Computed values

[rev-vdW-DF2] bare Al(111), ordered monolayer of the amine C4H11N (R-NH2 → RNH2*, R = butyl), 4.84 molecules per nm², 1 per cell (remark: not checked against measurements; a thicker slab binds a little more weakly): reaction energy per molecule (from the uncoated surface and the gas, negative if favourable) = -0.90 eV, reaction energy per area (from the uncoated surface and the gas, negative if favourable) = -4.4 eV/nm²
[optB88-vdW on rev-vdW-DF2 geometries] bare rutile TiO2(110), ordered monolayer of the phosphonic acid C10H6F17O3P (R-PO(OH)2 → RPO3H* + H*, R = 1H,1H,2H,2H-perfluorodecyl, H* on a surface anion), 2.09 molecules per nm², 2 per cell (remark: not checked against measurements; sensitive to the slab's thickness): reaction energy per molecule (from the uncoated surface and the gas, negative if favourable) = -3.86 eV